DFT results

Our DFT code (PBE-D3) predicts that SiHF2(NMe2), 400 °C has a saddle energy on oxide of 0.16 eV, a reaction energy on oxide of -0.54 eV, a log10 of the selectivity for oxide of 2.92, a log10 of the exposure that coats the hole, in Pa·s of 3.36 and a log10 of the slower surface's coated share of -2.44.
PySCF (B3LYP, small basis) gives B(C(F)(C(F)(F)F)C(F)(F)F)2Cl, 100 °C a saddle energy on oxide of 0.37 eV and a reaction energy on oxide of -0.61 eV.
PySCF (B3LYP, small basis) gives B(iPr)Cl2, 100 °C a saddle energy on oxide of 0.39 eV, a reaction energy on oxide of -0.46 eV and a log10 of the selectivity for oxide of -4.28.
Our DFT code (PBE-D3) gives (CH3)2Si[N(CH3)2]2 at T = 200 °C a saddle energy on oxide of 0.25 eV, a reaction energy on oxide of -0.68 eV and a log10 of the selectivity for oxide of 8.42.
PySCF (B3LYP, small basis) gives GeH3(OMe), 200 °C a saddle energy on oxide of 0.77 eV, a reaction energy on oxide of -0.16 eV, a log10 of the selectivity for oxide of 2.24 and a log10 of the exposure that coats the hole, in Pa·s of 10.2.
B3LYP-D3(BJ) gives methoxyboron dichloride (150 °C) a saddle energy on oxide of 0.39 eV and a reaction energy on oxide of -0.62 eV.
B3LYP-D3(BJ) gives SiF3(NHMe), 230 °C a saddle energy on oxide of 0.50 eV and a reaction energy on oxide of -0.60 eV.
PySCF (B3LYP, small basis) gives (C2H5)3SnN(CH3)2 (T = 350 °C) a saddle energy on oxide of -0.40 eV, a reaction energy on oxide of -0.74 eV, a log10 of the selectivity for oxide of 8.68, a log10 of the exposure that coats the hole, in Pa·s of 1.57 and a log10 of the slower surface's coated share of -6.49.
B3LYP-D3(BJ) gives SiHF2[N(CH3)2] at 450 °C a saddle energy on oxide of 0.30 eV and a reaction energy on oxide of -0.64 eV.
Our DFT code (PBE-D3) gives (diethylamino)(dimethylamino)dimethylstannane at 200 °C a saddle energy on oxide of -0.69 eV, a reaction energy on oxide of -0.69 eV, a log10 of the selectivity for oxide of 5.94, a log10 of the exposure that coats the hole, in Pa·s of 1.52 and a log10 of the slower surface's coated share of -1.17.
PySCF (B3LYP, small basis) gives Me2Ge(NHMe)2 at 330 °C a saddle energy on oxide of 0.14 eV, a reaction energy on oxide of -0.58 eV, a log10 of the selectivity for oxide of 8.92 and a log10 of the exposure that coats the hole, in Pa·s of 3.67.
B3LYP-D3(BJ) gives N,N,N′,N′,N′′,N′′,1-heptamethylsilanetriamine at 140 °C a saddle energy on oxide of 0.36 eV and a reaction energy on oxide of -0.87 eV.
B3LYP-D3(BJ) predicts that N-(trimethylsilyl)methylamine (180 °C) has a saddle energy on oxide of 0.40 eV and a reaction energy on oxide of -0.82 eV.
B3LYP-D3(BJ) gives SiH3(NH2), 100 °C a saddle energy on oxide of 0.55 eV and a reaction energy on oxide of -0.70 eV.
B3LYP-D3(BJ) predicts that SiH2Me(N(C(C)(C)C)C(C)(C)C), 200 °C has a saddle energy on oxide of 0.15 eV and a reaction energy on oxide of -1.20 eV.